Calculated properties

When monoclinic Au₃AlGa₂O₆ [C2/m] is calculated with DFT-PBEsol, the volume per atom is 11.7 Å³/atom. When cubic YAlF₆ [Fm-3m] is calculated with DFT-PBEsol, the E_f is -3.84 eV per atom. When tetragonal ordered In₂CS₀.₅Se₀.₅ [I-4] is calculated with DFT-r2SCAN, the calculated density is 5.758 g/cm³, the mean nearest-neighbour distance is 2.305 Å, the a-axis length is 5.641 Å, the c is 10.77 Å and the average distance from the In site to its 2 nearest neighbors is 2.181 Å. When PdPtF6 (R-3) is measured, a = 5.04, c = 14.18 Å (LiSbF6 type). When rhombohedral PdPtF₆ [R-3] is calculated with DFT-r2SCAN, the c is 14.48 Å, the calculated density is 6.511 g/cm³ and the mean nearest-neighbour distance is 1.988 Å.